Simulation summary

amorphous GaZnO_x (Ga/Zn = 2/1), O atom (bonded to 3 Ga at 1.85 to 1.92 Å), quenched structure 7, no defects by HSE06 on r2SCAN geometries (remark: such values missed their lab check; a learned potential made the glass) -> ¹⁷O quadrupole coupling constant (C_Q) 6.80 MHz